DFT results

formula  symmetry  system  functional  result
FeMn3  #194  (10-10)-oriented surface, 12.7 Å thick layer  MEAM (force field)  surface energy 1.61 J/m2
Mo  #229  substitutional Si, on 1 of 32 sublattice sites  r²SCAN+SOC  density of states within about 0.4 eV of the Fermi level 0.572 states/eV per atom